Simulation summary

NbNiGa intermetallic (F-43m) by PBE0-1/3 → theoretical band gap 0.97 eV
SnSiO4 (Cmmm), -1.5% biaxial strain in the (001) plane by DFT (r2SCAN) → theoretical band gap 3.26 eV